DFT results

4H-carborundum, N interstitial adjacent to F at the C position, 4H polytype, charge +1, spin 1/2, on the hexagonal site of C, about Cs symmetry, nucleus: N with 3 Si at 1.78 to 1.86 Å and 1 F at 1.96 Å, part of the defect and with the most spin by HSE06 hybrid DFT (remark: a lower, rearranged state exists) → smallest-magnitude principal value of the ¹⁴N hyperfine tensor -2.05 MHz, ¹⁴N A-tensor eigenvalue of intermediate magnitude -2.26 MHz, largest-magnitude principal component of the nitrogen-14 hyperfine interaction 111 MHz, core-polarization contribution to the ¹⁴N isotropic hyperfine coupling constant -38.4 MHz
the reaction Ni(EtCp)* + O* → Ni(cyclo[C(CHCH3)CHCHCHCH])* + OH* on Ni(111) by harmonic transition-state theory on rev-vdW-DF2 (remark: this method missed its lab check on barriers; the barrier may be too low, as DFT didn't follow the whole path) → log₁₀(k_1/s⁻¹), forward step, per site with θ = 1 for each adsorbed reactant, T = 200 °C 5.3, log₁₀(k_1/s⁻¹), forward step, per site with θ = 1 for each adsorbed reactant, T = 300 °C 6.6, log₁₀(k_1/s⁻¹), forward step, per site with θ = 1 for each adsorbed reactant, T = 400 °C 7.6, log10(k_rev/s⁻¹) at 300 °C, per site at unit coverages 7.4
[Nb(O2)2(OH)(H2O)3] species in an aqueous medium, distorted dodecahedral, singlet, ligand bound by 4 O; ligand, in any protonation state: peroxide by B3LYP-D4/C-PCM with no outer waters → d_min(Nb–O_ligand) 1.968 Å, longest bond length from Nb to the ligand's O 2.004 Å, Nb–O_OH distance 1.972 Å, shortest Nb–O_w bond distance 2.250 Å, longest Nb–water bond distance 2.309 Å
the reaction AlCpCl* → AlCl* + (Cp)* on Al/Sc-terminated Al3Sc(111) by RPBE//rev-vdW-DF2 → E_a from the adsorbed reactant 0.33 eV
gas-phase bond fission of MoCl4(OH) yielding MoCl3(OH) + Cl by ωB97M-V//ωB97X-D3(BJ) (remark: not checked against measurements) → dissociation energy at 0 K 2.07 eV
interstitial fluorine at the (101) twin boundary in NiSi (MnP structure type), ground-state solute position, one solute per 1.01 nm² of boundary by r2SCAN meta-GGA → closest F-Si separation at the solute atom 1.74 Å, closest F-Ni separation at the solute atom 2.00 Å, Bader charge of the F solute -0.90 e, V_Vor(F solute) 13.7 Å³
non-crystalline In–Ga–Zn oxide with [In]:[Ga]:[Zn] = 2:1:2, O atom (bonded to 2 In and 1 Ga; to 2 In, 1 Ga and 1 Zn without the defect; 3.73 Å from the defect) at interstitial H (charge -1; as H on metal; nearest metals Zn at 1.8 Å, In at 1.8 Å, Zn at 3.0 Å, Ga at 3.0 Å and In at 3.0 Å) by r2SCAN meta-GGA (remark: such values missed their lab check; a learned potential made the glass; usually not the lowest form at this charge; includes a lasting rearrangement of the glass) → ¹⁷O NMR quadrupolar coupling parameter C_Q -4.00 MHz, electric-field-gradient (EFG) asymmetry η 0.28
tetragonal Al3 Ru2 in I4/mmm, off-stoichiometric, +0.2 at.% Ru by RPBE + dilute-defect thermodynamics (remark: the same calculation in r2SCAN missed its lab check on diffusion in compounds; a lower path may exist; uses lower magnetic states in which it wasn't relaxed) → effective diffusion activation energy, Al vacancy mechanism, c direction, 300 °C, including vacancy formation and migration 3.12 eV, effective diffusion activation energy, Ru vacancy mechanism, c direction, 300 °C, including vacancy formation and migration 8.97 eV, E_a = E_f + E_m for diffusion along [001] mediated by Ru antisite-vacancy pairs at 300 °C, effective value 3.12 eV, total effective activation energy along c for diffusion by vacancy pairs (divacancies) at 300 °C, formation plus migration 5.75 eV, effective diffusion activation energy, interstitial Al, c direction, 300 °C, including formation and migration contributions 7.29 eV, effective diffusion activation energy, interstitial Ru, c direction, 300 °C, including formation and migration contributions 4.95 eV
H3PO4 attack on a GeF3-OSiH3 cluster representing oxidized SiGe with Ge–O bond rupture in aqueous medium, microsolvated by 3 extra waters, 1 mol/L etchant, associative route by PBE0-D3(BJ)/SMD//B3LYP-D4 (remark: this method missed its lab check) → Gibbs free energy of the first intermediate (adduct) relative to the separated reactants at 25 °C -25.7 kJ/mol, ΔG of TS2 vs. separated reactants (Ge–O formation, 25 °C) -13.4 kJ/mol, ΔG(IM2) relative to isolated reactants (adduct, T = 25 °C) -44.6 kJ/mol, free energy of adduct intermediate IM3 with respect to the isolated reactants at 25 °C -38.0 kJ/mol, TS4 Gibbs energy ΔG referenced to the separate reactants at 25 °C (transfer of hydrogen) -26.9 kJ/mol, free energy of the adduct INT4 relative to the isolated reactants at 25 °C -29.4 kJ/mol
InGaZnO4 (amorphous), O atom (neighbours Zn at 1.97 Å (which has 4 O), Zn at 2.05 Å (4 O), Zn at 2.06 Å (5 O), In at 2.09 Å (5 O)), pristine, quenched model 1, 1 eV broadening, energies calibrated against the measured ZnO peak by LAK with a full core hole on r2SCAN geometries (remark: not checked against measurements; a learned potential made the glass) → O K-edge XAS peak cross-section (1st of 4 peaks) 1.23 Mb, cross section at the 2nd of 4 maxima in the O K-edge NEXAFS 0.85 Mb, O K-edge XAS peak height (absolute cross section, 3rd of 4 peaks) 0.40 Mb, oxygen K-edge X-ray absorption cross section at peak 4 of 4 0.41 Mb
isolated neutral K–Cu atom pair, lowest state found, referenced to the free atoms by scalar-relativistic LDA (remark: not checked against measurements) → interatomic potential energy U(r) at r = 1.8 Å 0.337 eV, interatomic potential energy U(r) at r = 2 Å -0.970 eV, interatomic potential energy U(r) at r = 2.2 Å -1.641 eV
beta-trisilicon tetranitride, Rh at the Si position, M_tot = 1 μ_B at q = -4, M_tot = 0 μ_B at q = -5 by DD-r2SCAN (remark: an unsure charge correction; such values missed their lab check) → relaxation energy in charge state -4, from the equilibrium geometry of charge state -5 0.91 eV, Huang–Rhys factor for lattice relaxation after the charge-state change -5 → -4, evaluated in charge state -4 23, energy of the effective phonon mode at charge -4, 1D configuration coordinate for the -4/-5 transition 32 meV, relaxation energy in charge state -5, from the equilibrium geometry of charge state -4 1.06 eV, Huang–Rhys factor for lattice relaxation after the charge-state change -4 → -5, evaluated in charge state -5 21, energy of the effective phonon mode at charge -5, 1D configuration coordinate for the -4/-5 transition 43 meV
monoclinic hafnium(IV) oxide, Si at the O position, at the 4e position, surrounded by 3 hafnium and 1 oxygen atoms averaging 2.19 Å away by r2SCAN with HSE06 band edges (remark: the host's gap may be too narrow; the carriers probably lie mostly on the host's atoms) → transition level (0/2−) above E_v 4.65 eV, transition level (0/2−) below E_c 1.03 eV
bare anatase TiO2(001), etch step CF4(g) → CF3 (on 1 O and 1 Ti) + F (on 1 Ti) (CF4 breaking its C-F bond), in-plane supercell area: 1.28 nm2 by ωB97M-V//r2SCAN+rVV10 (remark: not checked against measurements; a higher saddle may lie on the way; the saddle covers only a later part of the step) → activation energy from the adsorbed state 1.88 eV, apparent activation barrier relative to the separated reactants 1.63 eV, overall activation energy, taken as the largest climb from any state to a later one 1.88 eV
orthorhombic platinum monosilicide (PtSi) in Pnma, freestanding nanowire (growth direction [010], diameter 0.46 nm), 4 atoms per unit cell, composition Pt2Si2, T = 300 K, transport along the wire axis by r2SCAN meta-GGA (remark: not checked against measurements; the relaxation wasn't fully converged; magnetic here, unlike the bulk, perhaps spuriously; functionals differ widely on its moments; its moments gain little, and may vanish with more k-points) → Sharvin conductance at a Fermi-level offset of -0.2 eV 1.83 G₀, Sharvin conductance at a Fermi-level offset of -0.1 eV 1.96 G₀, Sharvin conductance at a Fermi-level offset of +0.1 eV 3.05 G₀, Sharvin conductance at a Fermi-level offset of +0.2 eV 3.43 G₀
Mo(110), with half a layer of O in threefold hollows (2×1), N atom (bonded to 2 C and Hf, and to 2 Mo of the surface) of intact adsorbed Hf(NMe2)4, coverage 0.89 per nm² by r2SCAN ΔSCF on r2SCAN+rVV10 geometries (remark: not checked against measurements; partly dissociated, with a bond stretched by over 18%; at best metastable, as a reacted form is lower) → vacuum-referenced N 1s binding-energy shift (work function of the adsorbate-free surface added) vs. N bonded to 2 C and Hf in gas-phase tetrakis(dimethylamino)hafnium 0.55 eV, N 1s core-electron binding-energy shift excluding final-state relaxation, relative to N coordinated by 2 C and Hf in gas-phase Hf(NMe₂)₄, once the work function of the surface without adsorbates is added 2.92 eV, final-state (screening) part of the N 1s shift (relative to N bonded to 2 C and Hf in gaseous Hf(NMe2)4, after adding the adsorbate-free surface's work function) -2.37 eV
the aqueous cleavage of the Si-N bond of Si(OH)-NH at a corner of the cage Si4(NH)6, whose other corners bear H (a cluster model of silicon nitride) by acid hydrolysis with H3O⁺, 3 further explicit waters, etchant at 1 mol/L, associative path by ωB97M-V/SMD//B3LYP-D4 (remark: this method missed its lab check) → Gibbs free energy of the reactant complex relative to the separated reactants at 25 °C -16.8 kJ/mol, ΔG of TS1 for Si-O bond formation at 25 °C with respect to the separate reactants 2.3 kJ/mol, Gibbs free energy of the intermediate (adduct) relative to the separated reactants at 25 °C -11.3 kJ/mol, Gibbs energy ΔG of the post-reactive complex relative to the reactants at infinite separation (25 °C) -120.4 kJ/mol
O-deficient site (V_O) with 2 F added, close to the a-HfO2/a-InGa3Zn2O8 interface, a-HfO2 side of interface 1, d = 1.0 Å by HSE06 hybrid DFT (remark: one site in one model; includes a wider rearrangement of the stack; a lower structure may be missing; not checked against measurements) → ΔE_pass relative to F2 molecules, E_F at mid-gap of a-InGa3Zn2O8 (negative = exothermic) -5.08 eV, energy of the passivation reaction with 2 HF that releases H2 (negative = exothermic), E_F at midgap of amorphous InGa3Zn2O8 0.73 eV
gaseous ZrH2F, name: fluorodihydridozirconium by ωB97X-D3(BJ) → harmonic vibrational frequency of mode 1 of 6 (ascending order) 197 cm⁻¹, harmonic vibrational frequency of mode 2 of 6 (ascending order) 398 cm⁻¹, harmonic vibrational frequency of mode 3 of 6 (ascending order) 591 cm⁻¹, harmonic vibrational frequency of mode 4 of 6 (ascending order) 706 cm⁻¹, harmonic vibrational frequency of mode 5 of 6 (ascending order) 1640 cm⁻¹, harmonic vibrational frequency of mode 6 of 6 (ascending order) 1661 cm⁻¹
amorphous oxide of Ga and Zn in the atomic ratio 1:5, O atom (bonded to 1 Ga and 2 Zn; 3.74 Å from the defect) at an O vacancy holding one H (charge +1; as H on metal; the missing O was bonded to 1 Ga and 3 Zn; nearest metals Zn at 1.5 Å, Zn at 2.1 Å, Zn at 2.1 Å, Ga at 2.4 Å and Zn at 3.4 Å) by r2SCAN meta-GGA (remark: not checked against measurements; a learned potential made the glass; without the cell's charged background, about 0.2 eV higher per unit of positive charge; with the core hole its sign may differ) → initial-state oxygen 1s core-electron binding energy minus its mean value in the film without defects -0.40 eV, defect-induced initial-state shift in the O 1s binding energy of the same atom 0.04 eV
one Ir atom on free-standing graphene with a single C vacancy, at 2% biaxial tension by RPBE on r2SCAN+rVV10 geometries (remark: not checked against measurements; the saddle is unconfirmed; leaving the opening costs more) → through-plane migration barrier across the sheet from the landing site 2.91 eV
amorphous SiO2 after drying, with 1.4 free OH/nm² and exposed, strained Si centers, O atom (bonded to C and Hf, and to Si of the surface; O-C 1.43 Å, O-Hf 2.09 Å, O-surface Si 1.85 Å) of intact adsorbed Hf(OMe)4, coverage = 0.69/nm2 by PBEsol ΔSCF on r2SCAN+rVV10 geometries (remark: not checked against measurements; one small patch, and a learned potential made the glass; the surface is metastable, as it has a lower form; at best metastable, as a reacted form is lower) → change in oxygen 1s binding energy from that of oxygen bonded to carbon and hafnium in hafnium(IV) methoxide vapour 1.95 eV
amorphous Al2O3 surface with an OH density of 7.2 nm⁻², reaction C2H5* + H2 → C2H6 + H* at a full inhibitor layer of iodoethane (bound by EtI + H* → C2H5* + HI; 4.5 per nm²), supercell area 1.11 nm², p_gas = 10 Pa by transition-state theory on HSE06-D3(BJ)//r2SCAN+rVV10 (remark: r2SCAN+rVV10 missed its lab check on layers' densities and losses; one patch of a glass that a learned potential made; the slab has a lower form; with estimated vibrations) → log10 of the site-normalised net rate (s⁻¹) at 150 °C, parallel reactions not considered -42.6, log10 of the site-normalised net rate (s⁻¹) at 250 °C, parallel reactions not considered -34.1, log10 of the site-normalised net rate (s⁻¹) at 350 °C, parallel reactions not considered -28.3, log10 of the site-normalised net rate (s⁻¹) at 450 °C, parallel reactions not considered -24.2
rutile TiO2 with 1 substitutional Mg_Ti and 1 interstitial Mg in 16 formula units, lowest-energy config. found, stress = 0, SG Cm by HSE06 on r2SCAN+rVV10 geometries (remark: not checked against measurements; the rutile cell can't hold a distortion that may lower it) → theoretical bandgap energy 3.64 eV